Calculated properties

[r²SCAN+rVV10] hexagonal GaTe [P63/mmc], In substituting for Te, 1 in 16 (remark: doubtful: it includes the strain energy of another functional's geometry): substitution energy E_sub = 2.33 eV
[optPBE-vdW] W2MoAl8 [C2/m], point defect Cd_Al (next to 7 Al and 5 W), substitution level 1/24 (remark: doubtful: it includes the strain energy of another functional's geometry): substitution energy E_sub = 1.93 eV
[HSE06] Cd2Hg2Se3Te [P3m1], P substituting for Se (next to 1 Cd and 3 Hg), 1 in 12: substitution energy E_sub = 1.79 eV
[PET-OMat-S (machine-learned potential)] A15 Mo3Sn [Pm-3n], point defect Lu_Mo, substitution level 1/24: substitution energy E_sub = 0.10 eV